Computed values

Compound  Symmetry  System  lab value  Method  Result
SrAgSb  P63/mmc  -  -  a fit to the RPA's screening (on r2SCAN's bands)  inverse range of the screening 1.21 Å⁻¹
Ba(N3)2  I422, #97  -  -  r²SCAN  electronic permittivity by r2SCAN 2.81
rutile-type PdF2  P42/mnm  -  density = 5.76 g/cm³ (tetragonal, 298 K); PdF2 (phase not stated): cohesive energy = 3.46 eV per atom (heats of formation)  r²SCAN  density 5.69 g/cm³; cohesive energy 3.36 eV/atom
Rb2CoO3  Cmcm, #63  -  -  r2SCAN+U  volume 17 Å³ per atom
CsZn2F5  Cc, #9  -  -  PBE  energy of formation -2.4 eV per atom
Mn4C  Pm-3m, #221  -  -  r²SCAN  energy of formation -0.1 eV per atom
MgVO3  Cmcm, #63  -  -  PBE  net moment 0.0 μB per atom
CsOsTeO6  P4122, #91  gap: HSE06, wavelength: 589, thickness: 500  -  r2SCAN+rVV10 with independent particles and HSE06's gap, at long wavelengths  long-wave refractive index by independent particles 2.37; long-wave birefringence by independent particles 0.132
Cs2LiLuF6  Fm-3m, #225  -  -  r²SCAN  volume 17 Å³ per atom
Cs3Rh2Cl9  R3m, #160  -  -  PBE  volume 32 Å³ per atom
ordered Cs0.5K0.5CaF3  R32, #155  -  -  r2SCAN0  energy of formation -3.8 eV per atom
FeBeSi  I4mm, #107  -  -  r²SCAN  shear modulus 190 GPa
KCaAs  P63/mmc  -  -  r²SCAN  net moment 0.0 μB per atom
defect chalcopyrite HgIn2Te4  I-4  -  band gap = 0.86 eV (defect chalcopyrite (uncertain), 298 K), band gap = 0.86 eV (defect chalcopyrite, 298 K, structure assignment uncertain), density = 6.3 g/cm³ (defect chalcopyrite, structure assignment uncertain)  HSEsol  computed least direct gap 1.28 eV; computed band gap with spin-orbit coupling 0.97 eV; density 6.48 g/cm³; energy above competing phases -17 meV/atom
NiSiP4  P21212, #18  spin-unpolarized  -  r²SCAN  bulk modulus 132 GPa
Mg2Cu  I4/mcm, #140  -  -  r²SCAN  net moment 0.0 μB per atom
TlAgHgTeSe  Pnma, #62  -  -  r2SCAN+rVV10  shear modulus 10 GPa; Young's modulus 28 GPa
Na2Al2O(BO3)2  P-31c, #163  -  density = 2.532 g/cm³ (trigonal, powder, calculated from X-ray cell, X-ray Rietveld refinement)  r²SCAN  density 2.53 g/cm³; energy above competing phases 11 meV/atom; cohesive energy 5.97 eV/atom
tetragonal LaPt2Ge2  -  -  -  r²SCAN  energy of formation -1.0 eV per atom
Li2InAlF6  P63  -  -  r²SCAN  density 3.06 g/cm³; cohesive energy 4.60 eV/atom
Nb3B  Pm-3n, #223  -  -  r²SCAN  bulk modulus 191 GPa
Zr2ReCo3  C2/m, #12  -  -  r²SCAN  computed band gap 0.0 eV
ScPdPtGa  F-43m, #216  -  -  PBE  density 10.55 g/cm³; energy above competing phases 8 meV/atom; cohesive energy 4.93 eV/atom; states at Fermi level 0.49 per eV per atom
Be6B2C3  P-3m1, #164  -  -  r²SCAN  net moment 0.0 μB per atom
ZnFeS2  P3m1, #156  -  -  r²SCAN  density 3.95 g/cm³; energy above competing phases 54 meV/atom; cohesive energy 3.72 eV/atom
LuOF  R-3m, #166  -  -  r2SCAN+D4  energy of formation -4.2 eV per atom
KF3  Im-3, #204  spin-unpolarized  -  PBE  volume 22 Å³ per atom
NaSCN  Pnma, #62  -  -  HSE06  computed band gap 5.3 eV
NiMnO2  R-3m, #166  -  -  PBE  volume 10 Å³ per atom
spinel CoFe2O4  Fd-3m, #227  -  saturation moment per atom = 0.529 μB (spinel, 0 K)  r2SCAN+U  net moment 1.0 μB per atom
SrCaCo4As4  Cmmm  -  -  r²SCAN  volume 17 Å³ per atom
Na2NiPdF6  I4/m, #87  -  -  PBE  largest atomic moment 1.43 μB; magnetisation 0.00 T